When a copper dopant on a zirconium site in monoclinic ZrO$_{2}$ (charge -2, spin 1/2, about C1 symmetry, nucleus: O with 1 Cu at 1.91 Å and 2 Zr at 1.99 to 2.11 Å, 1.91 Å from the atom with the most spin) is calculated with HSE06, the local p-channel spin population (PAW-sphere projection) is 0.047 electrons.
We ran HSE06 on interstitial O in bixbyite In2O3 [Ia-3] (charge -1, spin 1/2, about C1 symmetry, nucleus: O with 4 In at 2.14 to 2.21 Å, 2.67 Å from the atom with the most spin) (remark: this charge is never the stable one) and found that its local p-channel spin population (PAW-sphere projection) is 0.039 electrons.
When a nitrogen dopant on an oxygen site in α-quartz SiO$_{2}$ [P3$_{2}$21] (charge +1, spin 1, about C1 symmetry, nucleus: O with 2 Si at 1.58 to 1.63 Å, 2.66 Å from the atom with the most spin) is calculated with HSE06 (remark: HSE06, which gave the structure, may spread the hole too far), the local p-channel spin population (PAW-sphere projection) is 0.025 electrons.
We ran HSE06 on a vacant aluminum site in sapphire (Al$_{2}$O$_{3}$) (charge +3, spin 2, about C1 symmetry, nucleus: O with 3 Al at 1.84 to 1.94 Å, 2.73 Å from the atom with the most spin) (remark: a lower, rearranged state exists; the state is in doubt; the ground state is unsure) and found that its local p-channel spin population (PAW-sphere projection) is 0.577 electrons.
We ran HSE06 on Fe on Hf's site in monoclinic HfO2 [P21/c] (charge 0, spin 2, about C1 symmetry, nucleus: O with 3 Hf at 2.09 to 2.19 Å and 1 Fe at 2.26 Å, 2.26 Å from the atom with the most spin) (remark: the ground state is unsure) and found that its local p-channel spin population (PAW-sphere projection) is 0.050 electrons.
When Li on Zn's site next to Si on Ga's site in InGaZnO4 [P2/m] (Ga and Zn ordered in rows, charge +1, spin 1/2, about C1 symmetry, nucleus: O with 2 Ga at 1.86 to 2.08 Å and 2 Zn at 2.04 to 2.05 Å, 2.68 Å from the atom with the most spin) is calculated with HSE06, the local p-channel spin population (PAW-sphere projection) is 0.036 electrons.
We ran HSE06 on a germanium dopant on a nitrogen site in β-Si$_{3}$N$_{4}$ [P6$_{3}$/m] (charge -2, spin 1/2, on the N site with 3 Si at a mean 1.74 Å, about Cs symmetry, nucleus: N with 3 Si at 1.74 to 1.75 Å, 2.67 Å from the atom with the most spin) (remark: this charge is never the stable one) and found that its local p-channel spin population (PAW-sphere projection) is 0.009 electrons.
When a nitrogen dopant on an oxygen site adjacent to a nitrogen dopant on an oxygen site in wurtzite ZnO (charge +1, spin 1/2, about C1 symmetry, nucleus: N with 1 N at 1.18 Å and 2 Zn at 2.10 to 2.11 Å, part of the defect, 1.18 Å from the atom with the most spin) is calculated with HSE06 (remark: this charge is never the stable one), the local p-channel spin population (PAW-sphere projection) is 0.227 electrons.
When a phosphorus dopant on an aluminum site in wurtzite AlN (charge -1, spin 1/2, about Cs symmetry, nucleus: N with 4 Al at 1.88 to 1.91 Å, 3.29 Å from the atom with the most spin, mean of 2 alike) is calculated with HSE06 (remark: this charge is never the stable one), the local p-channel spin population (PAW-sphere projection) is 0.007 electrons.
We ran HSE06 on interstitial hydrogen adjacent to interstitial fluorine in alpha-GaN (charge +1, spin 1/2, about C1 symmetry, nucleus: N with 1 H at 1.02 Å and 2 Ga at 1.89 to 1.90 Å, with the most spin) (remark: a lower, rearranged state exists) and found that its local p-channel spin population (PAW-sphere projection) is 0.550 electrons.
We ran HSE06 on a vacancy of O next to a vacancy of O in cubic Y2O3 [Ia-3] (charge -1, spin 1/2, about C2 symmetry, nucleus: O with 4 Y at 2.22 to 2.34 Å, 2.34 Å from the atom with the most spin, mean of 2 alike) and found that its local p-channel spin population (PAW-sphere projection) is 0.008 electrons.
When a cobalt dopant on a gallium site in beta-Ga$_{2}$O$_{3}$ (charge -1, spin 3/2, on the Ga site with 6 O at a mean 2.00 Å, about Cs symmetry, nucleus: O with 2 Ga at 1.81 Å and 1 Co at 2.00 Å, 2.0 Å from the atom with the most spin) is calculated with HSE06, the local p-channel spin population (PAW-sphere projection) is 0.030 electrons.